Simulation summary

clean copper (111) surface, RuO4 adsorbed on a full inhibitor layer of 1-hexyne (bound by BuCCH → C6H9* + ½ H2; 6.1 per nm²), less one molecule per cell,, 1.48 nm² surface unit cell by r2SCAN+rVV10 (remark: not checked against measurements; the inhibitors move aside, over an unknown barrier) => energy change on adsorption of the intact molecule (negative if bound) -3.69 eV
NH-covered TiN(111) with one group on every site that the next nitrogen layer would occupy, MoO2Cl2 adsorbed, 0.93 nm² surface unit cell by optB88-vdW//r2SCAN+rVV10 (remark: not checked against measurements; crowded by its periodic images; the adsorbed molecule is an ion) => energy change on adsorption of the intact molecule (negative if bound) -1.08 eV
OH-terminated amorphous Al₂O₃ (7.2 OH nm⁻²), Mo(CO)6 adsorbed on a full inhibitor layer of 2,2,6,6-tetramethyl-3,5-heptanedione (enol) (bound by Hthd + OH* → C11H19O2* + H2O; 1.8 per nm²), 1.11 nm² surface unit cell by optB88-vdW//r2SCAN+rVV10 (remark: not checked against measurements; one patch of a glass that a learned potential made; the slab has a lower form) => energy change on adsorption of the intact molecule (negative if bound) -0.54 eV
amorphous Si₃N₄ with surface densities of 4.3 NH₂ and 4.3 NH per nm², (2,4-dimethylpentadienyl)(ethylcyclopentadienyl)ruthenium adsorbed on a full inhibitor layer of butanal (bound by butanal → C4H8O*; 0.9 per nm²), 1.16 nm² surface unit cell by HSE06-D3(BJ)//r2SCAN+rVV10 (remark: not checked against measurements; crowded by its periodic images; one patch of a glass that a learned potential made; the slab has a lower form) => energy change on adsorption of the intact molecule (negative if bound) -1.17 eV
OH-terminated amorphous SiO₂ (4.1 OH nm⁻²), RuO4 adsorbed on a full inhibitor layer of acetic acid (bound by AcOH + OH* → C2H3O2* + H2O; 3.4 per nm²), 1.45 nm² surface unit cell by r2SCAN+rVV10 (remark: not checked against measurements; one patch of a glass that a learned potential made; the slab has a lower form) => energy change on adsorption of the intact molecule (negative if bound) -0.60 eV
bare W(110), MoF6 adsorbed on a full inhibitor layer of pyridine (bound by pyridine → C5H4N* + ½ H2; 4.7 per nm²), less one molecule per cell,, 1.48 nm² cell by optB88-vdW//r2SCAN+rVV10 (remark: not checked against measurements; it binds more strongly between the inhibitors; the adsorbed precursor is ionized, so this holds only at about one per cell) => energy change on adsorption of the intact molecule (negative if bound) -1.93 eV
clean molybdenum (110) surface, tetrakis(dimethylamido)hafnium adsorbed on a full inhibitor layer of butanal (bound by butanal → C4H7O* + ½ H2; 5.9 per nm²), less one molecule per cell,, 1.54 nm² surface unit cell by optB88-vdW//r2SCAN+rVV10 (remark: not checked against measurements) => energy change on adsorption of the intact molecule (negative if bound) -0.94 eV
OH-terminated amorphous HfO₂ (6.7 OH nm⁻²), MoOCl4 adsorbed, 1.19 nm² surface unit cell by rev-vdW-DF2//r2SCAN+rVV10 (remark: not checked against measurements; includes a rearrangement of the surface; one patch of a glass that a learned potential made) => energy change on adsorption of the intact molecule (negative if bound) -1.77 eV
bare Si₀.₅Ge₀.₅(100) in the p(2×2) buckled-dimer reconstruction, AsH3 adsorbed, 1.22 nm² surface unit cell by optB88-vdW//r2SCAN+rVV10 (remark: not checked against measurements; one random arrangement of the alloy) => energy change on adsorption of the intact molecule (negative if bound) -0.80 eV
clean ruthenium (0001) surface, tetrakis(dimethylamido)hafnium adsorbed on a full inhibitor layer of trimethylamine (bound by NMe3 → C3H8N* + ½ H2; 3.2 per nm²), 1.57 nm² surface unit cell by r2SCAN+rVV10 (remark: not checked against measurements) => energy change on adsorption of the intact molecule (negative if bound) -0.82 eV
a-Si₂N₂O surface with 1.7 NH₂ nm⁻², 3.4 OH nm⁻² and 3.4 NH nm⁻², MoOCl4 adsorbed, 1.18 nm² surface unit cell by rev-vdW-DF2//r2SCAN+rVV10 (remark: not checked against measurements; one patch of a glass that a learned potential made; the slab has a lower form) => energy change on adsorption of the intact molecule (negative if bound) -0.97 eV
hydroxylated monoclinic ZrO2(-111), with 4.5 bridging OH per nm², MoO2Cl2 adsorbed on a full inhibitor layer of ethanol (bound by EtOH + OH* → C2H5O* + H2O; 4.5 per nm²), 1.33 nm² cell by r2SCAN+rVV10 (remark: not checked against measurements; includes a rearrangement of the surface) => energy change on adsorption of the intact molecule (negative if bound) -1.98 eV
amorphous TiO2 with 4.1 OH per nm², 3-hexyne adsorbed, 1.46 nm² cell by ωB97M-V//r2SCAN+rVV10 (remark: not checked against measurements; one patch of a glass that a learned potential made) => energy change on adsorption of the intact molecule (negative if bound) -0.97 eV
bare NiSi(010) surface, indexed in Pnma with b as the shortest axis, HfCl4 adsorbed on a full inhibitor layer of aniline (bound by aniline → C6H6N* + H*; 2.7 per nm²), 1.13 nm² surface unit cell by optB88-vdW//r2SCAN+rVV10 (remark: not checked against measurements; the slab has a lower form) => energy change on adsorption of the intact molecule (negative if bound) -1.19 eV
disordered RuO2 layer on Ru(0001), with 3.8 OH per nm² (a model of ruthenium's native oxide), MoCl5 adsorbed on a full inhibitor layer of acetic acid (bound by AcOH + OH* → C2H3O2* + H2O; 3.8 per nm²), 1.57 nm² cell by optB88-vdW//r2SCAN+rVV10 (remark: not checked against measurements; its electronic state is in doubt; one patch of a glass that a learned potential made) => energy change on adsorption of the intact molecule (negative if bound) -1.37 eV
Ge(100)-(2×1):H with one H per dimer atom, SiH3Cl adsorbed, 1.28 nm² surface unit cell by rev-vdW-DF2//r2SCAN+rVV10 (remark: not checked against measurements) => energy change on adsorption of the intact molecule (negative if bound) -0.25 eV